{"formula": "Zr6Pd7Al16", "sg": "Fm-3m", "xc": "r2SCAN", "theoretical density [g/cm^3]": 6.05, "ΔE vs. competing phases [meV atom⁻¹]": -25, "E_coh [eV/atom]": 4.95, "DOS at the Fermi level [per eV per atom]": 0.26}
{"formula": "alpha-Mn3O4", "xc": "G0W0@HSE06", "minimum spin-conserving direct band gap (HSE06+G0W0) [eV]": 3.39, "spin splitting of the conduction band edge (HSE06+G0W0) [eV]": 0.00, "G0W0 quasiparticle band gap with an HSE06 starting point [eV]": 3.36, "VBM exchange splitting ΔE_ex (G₀W₀/HSE06) [eV]": 0.00}
{"formula": "Al5Mn6Ti", "sg": "Immm", "xc": "r2SCAN", "theoretical density [g/cm^3]": 5.51, "E_coh [eV/atom]": 3.74}
{"formula": "HfOS", "sg": "P213", "xc": "r2SCAN+rVV10", "magnetic moment [μB/atom]": 0.00}
{"formula": "La11Mg9Ag4", "sg": "Cmmm", "xc": "r2SCAN", "remark": "the magnetic order is undecided", "magnetic moment [μB/atom]": 0.02}
{"formula": "(110) CuMnO6Te surface", "sg": "Pc", "xc": "r2SCAN", "surface energy [J m⁻²]": 0.91}
{"formula": "cubic double perovskite AlO6Sr2Ta", "xc": "the RPA on formation and cohesion (on r2SCAN's orbitals)", "E_coh (RPA) [eV/atom]": 6.30, "RPA formation energy [eV/atom]": -3.40}
{"formula": "AlGaO8P2", "sg": "C2", "xc": "the RPA on formation and cohesion (on r2SCAN's orbitals)", "E_coh (RPA) [eV/atom]": 5.27, "RPA formation energy [eV/atom]": -2.58}
{"formula": "C2SiTi3 MAX phase", "case": "element: Ti", "xc": "r2SCAN, initial state alone", "average Ti 2p3/2 binding energy in the initial-state approximation [eV]": 453.76, "initial-state ΔE_B of Ti 2p3/2 (max − min over sites) [eV]": 0.06}
{"formula": "CrFe5O24P6", "sg": "C2/m", "xc": "r2SCAN+U", "formation energy [eV/atom]": -2.24}
{"formula": "Na3LiS4", "sg": "P-6m2", "xc": "r2SCAN+rVV10", "formation energy [eV/atom]": -1.01}
{"formula": "HgNa2Se2", "sg": "I4/mmm", "xc": "r2SCAN", "cell volume per atom [Å3/atom]": 29.4}